Calculated properties

When NiFe [No. 221] is calculated with DFT (LDA) (remark: doubtful: it includes the strain energy of another functional's geometry), the energy relative to the P4/mmm phase is 181.7 meV per atom.
We ran DFT-PBEsol on BaPb2Sn3O9 [No. 123] (+3% uniaxial strain along [110]) and found that its m_e* is 0.21 mₑ.
When SnGe2N4 [No. 6] (-1.5% uniaxial strain along [100]) is calculated with MACE-MPA-0 (machine-learned potential), the energy difference ΔE with respect to the unstrained lattice is 0.983 meV per atom and the axial stress under uniaxial loading (tensile positive) is -1.474 GPa.
When HfZr2TiO8 [No. 65] (-1% biaxial strain in the (001) plane) is calculated with DFT-PBE, the cell volume per atom is 12.2 Å3/atom.